Calculated properties

orthorhombic CaZnHf<sub>2</sub>O<sub>6</sub> (space group Imm2, No. 44) by MS0 => theoretical band gap E<sub>g</sub> 3.92 eV
monoclinic VF<sub>2</sub>Cl<sub>2</sub> (space group P2/c, No. 13), 6 GPa by HISS => theoretical band gap E<sub>g</sub> 2.52 eV
rhombohedral Lu<sub>2</sub>PbI<sub>2</sub> (space group R-3m, No. 166), -0.75% isotropic strain within the (0001) plane by rVV10 => theoretical band gap E<sub>g</sub> 0.00 eV
Ti3RuAg4 (space group P4/mmm) by LDA (VWN) => theoretical band gap E<sub>g</sub> 0.00 eV